Formula  Functional  Remark  ΔE$_r$ (each adsorbed species calculated separately) [eV]
scission of a ring bond in cyclo[CCH(O)CCHCHCH]*, yielding CCHCHCHCCHO*, on Mo(111)  RPBE//rev-vdW-DF2  not checked against measurements  -0.37